We ran r2SCAN on ScZnAlO₄ [No. 160] ((0001) in-plane biaxial strain of -1.2%) and found that its electron band mass is 0.44 m₀. As measured, Si3N4 (amorphous) has an electron mass of 0.5 m_e (film, approximate value). When beta-silicon nitride [No. 176] ((0001) plane strained biaxially by +2.25%, remaining dimensions unchanged) is calculated with PBEsol, the electron band mass is 0.74 m₀. We ran RPBE on CsGaSeTe [No. 69] (remark: doubtful) and found that its electron band mass is 0.49 m₀. We ran revPBE+SOC on Cu2ClI [P3m1] and found that its electron band mass is 0.22 m₀. We ran LDA on ordered KTa₀.₅Nb₀.₅O₃ [No. 160] ((0001) plane strained biaxially by -2.25%, remaining dimensions unchanged) (remark: doubtful: the cell may not be fully relaxed) and found that its electron band mass is 0.37 m₀. We ran LDA on an atomically thin sheet of bismuth sulfide and found that its electron band mass is 0.14 m₀. When Pb₂ZrSnO₆ [No. 99] is calculated with r2SCAN, the electron band mass is 0.35 m₀. We ran PBEsol on PbHg₂ZnTe₄ [No. 39] (remark: doubtful) and found that its electron band mass is 0.22 m₀. When CdI2-type MgI2 [P-3m1] is calculated with vdW-DF2 (remark: doubtful), the electron band mass is 0.53 m₀. When Sn2GeSiO8 [R3m] is calculated with r2SCAN, the electron band mass is 0.41 m₀. When ordered SrZr₀.₂₅Ti₀.₇₅O₃ [No. 47] (external pressure of 6 GPa) is calculated with r2SCAN, the electron band mass is 0.65 m₀. We ran WC on Bi2InGaO6 [P-6m2] and found that its electron band mass is 0.39 m₀. We ran r2SCAN on ordered Ba₀.₅Sr₀.₅ZrO₃ [No. 44] (external pressure of 20 GPa) and found that its electron band mass is 0.66 m₀. We ran GLLB-SC on ordered Sn₀.₅Si₀.₅O₂ [No. 65] (external pressure of 6 GPa) and found that its electron band mass is 0.34 m₀. When AlGe₂TaO₆ [No. 225] is calculated with PBE, the electron band mass is 0.28 m₀. When monoclinic zirconia is calculated with PBEsol, the electron band mass is 1.41 m₀.